Compound & Symmetry & Functional & Remark & Top optical phonon [cm-1] \\
\hline
tetragonal KBe4Sb3 & P4/mmm & PBEsol & without LO-TO splitting & 453 \\